We ran r²SCAN on r²SCAN+rVV10 geometries on a free-standing (001) slab of polar orthorhombic (Pca21) Hf₀.₅Zr₀.₅O₂ with 6 cation layers (polar axis c, Hf and Zr in alternate planes, 1×2 cell, with 2 × (OH⁻ added on the positive face and H⁺ added on the negative face), doped with 1 Ce for Hf per 53 Å² cell, dopants in the outermost cation layer at the polarization's negative face) (remark: not checked against measurements) and found that its energy of solution per Ce ion, fluorite CeO₂ taken up, monoclinic HfO₂ given off is -0.457 eV per Ce.